Simulation summary

InGa$_{2}$BP$_{4}$ (space group #160) was studied in MACE-MPA-0 (machine-learned potential), where its lowest q = 0 optical phonon frequency ν$_{opt}$ (minus sign if imaginary) equals 54.38 cm⁻¹.

Within PBEsol, HfTi$_{2}$InB (space group #123) is found to have a lowest q = 0 optical phonon frequency ν$_{opt}$ (minus sign if imaginary) of 108.5 cm⁻¹.

Within PET-OMat-S (machine-learned potential), Ta$_{3}$W$_{2}$Nb (space group #123) is found to have a lowest q = 0 optical phonon frequency ν$_{opt}$ (minus sign if imaginary) of 63.59 cm⁻¹.

RbNbO$_{3}$ (space group #160) was studied in r²SCAN, where its lowest q = 0 optical phonon frequency ν$_{opt}$ (minus sign if imaginary) equals 164.5 cm⁻¹, its ε$_{∞}$ (isotropic average) equals 4.678, its direction-averaged n(0) equals 2.163 and its optical birefringence (extraordinary minus ordinary) equals -0.135.

LiBaTlSb2 (space group I-4m2) was studied in PBEsol, where its lowest q = 0 optical phonon frequency ν$_{opt}$ (minus sign if imaginary) equals 49.83 cm⁻¹.

Within r²SCAN, Hg$_{2}$SeTe (space group #156) is found to have a lowest q = 0 optical phonon frequency ν$_{opt}$ (minus sign if imaginary) of 14.81 cm⁻¹.

Within PBEsol, HgPb$_{2}$ZnTe$_{4}$ (space group #12) is found to have a lowest q = 0 optical phonon frequency ν$_{opt}$ (minus sign if imaginary) of 31.23 cm⁻¹.

Within r²SCAN, Ga2Al2PSb3 (space group Cm) is found to have a lowest q = 0 optical phonon frequency ν$_{opt}$ (minus sign if imaginary) of 52.32 cm⁻¹.

Within r²SCAN, Sc$_{4}$AlN$_{5}$ (space group #71) is found to have a lowest q = 0 optical phonon frequency ν$_{opt}$ (minus sign if imaginary) of -97.33 cm⁻¹.

AuAg$_{4}$ (space group #87) (under an applied pressure of 2.5 GPa) was studied in EAM (force field), where its lowest q = 0 optical phonon frequency ν$_{opt}$ (minus sign if imaginary) equals 97.23 cm⁻¹.

Fe$_{5}$W$_{3}$ (space group #155) was studied in PBEsol, where its lowest q = 0 optical phonon frequency ν$_{opt}$ (minus sign if imaginary) equals 103.8 cm⁻¹.

BaK$_{2}$HfSe$_{3}$S (space group #1) was studied in PBEsol, where its lowest q = 0 optical phonon frequency ν$_{opt}$ (minus sign if imaginary) equals 33.86 cm⁻¹, its ε$_{∞}$ (isotropic average) equals 4.575 and its direction-averaged n(0) equals 2.139.

MgLaNi$_{2}$P$_{2}$ (space group #164) (-1% biaxial strain parallel to (11-20)) was studied in r²SCAN, where its lowest q = 0 optical phonon frequency ν$_{opt}$ (minus sign if imaginary) equals 117.5 cm⁻¹.

Within PBEsol, Nb$_{3}$Ru$_{4}$Al (space group #139) is found to have a lowest q = 0 optical phonon frequency ν$_{opt}$ (minus sign if imaginary) of 140.5 cm⁻¹.

Ge$_{2}$BiSbS$_{5}$ (space group #8) (lattice parameters set to Ge$_{2}$BiSbSe$_{5}$ values) was studied in r²SCAN, where its lowest q = 0 optical phonon frequency ν$_{opt}$ (minus sign if imaginary) equals -124.0 cm⁻¹.

Within PBEsol, HfZr$_{3}$Zn$_{2}$ (space group #99) is found to have a lowest q = 0 optical phonon frequency ν$_{opt}$ (minus sign if imaginary) of 74.22 cm⁻¹.